r²SCAN predicts that MoAl2O6 [P-31m] has a magnetic moment of 0.00 μB/atom.

r²SCAN predicts that NiCo2B [Pnma] has a formation energy of -0.14 eV/atom.

r²SCAN+rVV10 gives Sb8Se3S9 [P-1] a shear modulus of 16 GPa and a Young's modulus of 41 GPa.

r²SCAN predicts that ZnPdIrRuNiY [Cm] has a volume of 15.3 Å³/atom.